Simulation summary

HSE06//r²SCAN+rVV10 predicts that the reaction H(surface) + HI(g) → I(surface) + H2(g) on Si0.5Ge0.5(100)-(2×1), one H per dimer atom, with 0.8 H per nm² then replaced by I (lateral cell area of 1.23 nm²) (remark: r2SCAN+rVV10 missed its lab check on metals; one random arrangement of the alloy) has a mean energy change of the reaction on going from zero to this coverage of -0.79 eV.
DFT-PBEsol predicts that Ru at a substitutional site in Ni (nickel) has a solute local moment of 0.8 μB and a defect-induced magnetic moment change ΔM of 0.5 μB.